Simulation summary

A surface Ti atom (bonded to 8 Si, and to N of the adsorbate; 0.1 Å above the adsorbate-free surface's top heavy atom) beside intact adsorbed HNMe2 on bare C54-TiSi2(001) (coverage 0.64 per nm²) was studied in r2SCAN+rVV10 (remark: the thin slab distorts; the surface is metastable, as it has a lower form), where its smallest bonded Ti–Si distance equals 2.59 Å, its longest Ti–Si bond length equals 2.92 Å and its d(Ti–N_ads) equals 2.29 Å.